Simulation summary

1. Cu2TeS3 in Cc, no. 9: DFT (r2SCAN) single-crystal elastic constant C46 -9.3 GPa